Calculated properties

formula  system  method  remark  result
amorphous mixed oxide of indium, gallium and zinc in the atomic proportions 1:4:1  O atom (bonded to 3 Ga; 3.70 Å from the defect) at interstitial H (charge -1; as a hydroxyl; nearest metals Ga at 2.5 Å, Ga at 2.7 Å, In at 2.7 Å, In at 2.7 Å and Zn at 2.8 Å)  LAK on r²SCAN geometries  such values missed their lab check; a learned potential made the glass; metals trap two of the electrons, and in HSE06 such forms are almost never as stable as charge +1; includes a lasting rearrangement of the glass  quadrupole coupling C_Q of ¹⁷O 5.05 MHz
amorphous Ga-Zn-O with Ga:Zn = 1:5  O atom (bonded to 1 Ga and 3 Zn; 3.73 Å from the defect) at interstitial H (charge -1; as a hydroxyl; nearest metals Zn at 2.3 Å, Zn at 2.3 Å, Zn at 2.4 Å, Zn at 2.6 Å and Zn at 2.9 Å)  LAK on r²SCAN geometries  such values missed their lab check; a learned potential made the glass; it may ionize in a larger cell; metals trap two of the electrons, and in HSE06 such forms are almost never as stable as charge +1; includes a lasting rearrangement of the glass  quadrupole coupling C_Q of ¹⁷O 2.82 MHz
amorphous mixed oxide of indium, gallium and zinc in the atomic proportions 2:1:3  O atom (bonded to 2 In and 1 Zn; 3.50 Å from the defect) at interstitial H (charge -1; as a hydroxyl; nearest metals Zn at 2.5 Å, Ga at 2.7 Å, Zn at 2.7 Å, In at 2.9 Å and In at 2.9 Å)  HSE06 on r²SCAN geometries  such values missed their lab check; a learned potential made the glass; it may ionize in a larger cell; metals trap two of the electrons, and in HSE06 such forms are almost never as stable as charge +1; includes a lasting rearrangement of the glass  quadrupole coupling C_Q of ¹⁷O 4.81 MHz
amorphous In-Zn-O with In:Zn = 5:1  O atom (bonded to 3 In and 1 Zn; 3.09 Å from the defect) at an O vacancy holding one H (charge +1; as H on metal; the missing O was bonded to 2 In and 1 Zn; nearest metals Zn at 1.9 Å, In at 2.2 Å, In at 2.6 Å, Zn at 2.7 Å and In at 3.3 Å)  HSE06 on r²SCAN geometries  such values missed their lab check; a learned potential made the glass; includes a lasting rearrangement of the glass  quadrupole coupling C_Q of ¹⁷O 4.11 MHz
amorphous Ga-Zn-O with Ga:Zn = 2:1  O atom (bonded to 2 Ga and 1 Zn; 3.30 Å from the defect) at interstitial H (charge -1; as a hydroxyl; nearest metals Ga at 2.4 Å, Zn at 2.7 Å, Ga at 2.8 Å, Ga at 3.0 Å and Ga at 3.0 Å)  HSE06 on r²SCAN geometries  such values missed their lab check; a learned potential made the glass; metals trap two of the electrons  quadrupole coupling C_Q of ¹⁷O 5.05 MHz
amorphous Ga-Zn-O with Ga:Zn = 1:1  O atom (bonded to 2 Ga and 1 Zn; 2.53 Å from the defect) at an O vacancy holding two H (charge 0; as two H on metals; the missing O was bonded to 2 Ga and 1 Zn; nearest metals Ga at 1.8 Å, Ga at 1.9 Å, Zn at 2.4 Å, Zn at 2.6 Å and Ga at 3.4 Å)  LAK on r²SCAN geometries  such values missed their lab check; a learned potential made the glass; includes a lasting rearrangement of the glass  quadrupole coupling C_Q of ¹⁷O 4.06 MHz
amorphous In-Ga-Zn oxide (In:Ga:Zn = 1:3:6)  O atom (bonded to 4 Zn; 3.90 Å from the defect) at an O vacancy holding one H (charge -1; as H on metal; the missing O was bonded to 1 Ga and 3 Zn; nearest metals Zn at 1.5 Å, Ga at 1.7 Å, Zn at 2.0 Å, Zn at 2.3 Å and Ga at 3.5 Å)  LAK on r²SCAN geometries  such values missed their lab check; a learned potential made the glass; metals trap two of the electrons, and in HSE06 such forms are almost never as stable as charge +1  quadrupole coupling C_Q of ¹⁷O 4.28 MHz
InGaZnO$_4$ (amorphous, low density, 5.24 g/cm³)  O atom (bonded to 2 Ga and 1 Zn; to 2 Ga and 2 Zn without the defect; 3.95 Å from the defect) at interstitial H (charge +1; as a hydroxyl; nearest metals Zn at 2.5 Å, Zn at 2.6 Å, Ga at 3.3 Å, Zn at 3.4 Å and In at 3.4 Å)  r²SCAN  such values missed their lab check; a learned potential made the glass; includes a lasting rearrangement of the glass  quadrupole coupling C_Q of ¹⁷O 4.35 MHz; field-gradient asymmetry η 0.87
amorphous mixed oxide of indium, gallium and zinc in the atomic proportions 2:3:1  O atom (bonded to 2 In and 1 Ga; to 2 In and 2 Ga without the defect; 2.02 Å from the defect) at an O vacancy (charge 0; the missing O was bonded to 1 In, 1 Ga and 2 Zn; nearest metals Ga at 1.3 Å, Zn at 1.8 Å, Zn at 1.9 Å, In at 2.4 Å and In at 3.3 Å)  r²SCAN  such values missed their lab check; a learned potential made the glass  quadrupole coupling C_Q of ¹⁷O 4.26 MHz; field-gradient asymmetry η 0.61
amorphous In-Ga-O with In:Ga = 1:2  O atom (of a hydroxyl; neighbours Ga at 2.10 Å (which has 5 O), In at 2.18 Å (5 O), In at 2.32 Å (6 O); H at 0.976 Å; 0.98 Å from the defect) at interstitial H (charge -1; as a hydroxyl; nearest metals Ga at 2.5 Å, Ga at 2.6 Å, In at 2.6 Å, Ga at 2.8 Å and In at 2.8 Å)  r²SCAN  such values missed their lab check; a learned potential made the glass; metals trap two of the electrons, and in HSE06 such forms are almost never as stable as charge +1; includes a lasting rearrangement of the glass  quadrupole coupling C_Q of ¹⁷O -5.76 MHz; field-gradient asymmetry η 0.33
amorphous In-Ga-Zn oxide (In:Ga:Zn = 3:2:1)  O atom (bonded to 2 In and 1 Ga; to 3 In and 1 Ga without the defect; 3.04 Å from the defect) at an O vacancy holding one H (charge -1; as H on metal; the missing O was bonded to 2 In and 1 Ga; nearest metals Ga at 1.7 Å, In at 1.8 Å, In at 2.2 Å, Ga at 3.1 Å and Ga at 3.4 Å)  r²SCAN  such values missed their lab check; a learned potential made the glass; it may ionize in a larger cell; metals trap two of the electrons, and in HSE06 such forms are almost never as stable as charge +1  quadrupole coupling C_Q of ¹⁷O 4.24 MHz; field-gradient asymmetry η 0.30
amorphous In-Ga oxide (In:Ga = 2:1)  O atom (bonded to 1 In and 2 Ga; 2.32 Å from the defect) at interstitial H (charge -1; as a hydroxyl; nearest metals In at 2.4 Å, Ga at 2.4 Å, In at 2.6 Å, In at 2.6 Å and In at 3.1 Å)  HSE06 on r²SCAN geometries  such values missed their lab check; a learned potential made the glass; metals trap two of the electrons, and in HSE06 such forms are almost never as stable as charge +1; includes a lasting rearrangement of the glass  quadrupole coupling C_Q of ¹⁷O 6.05 MHz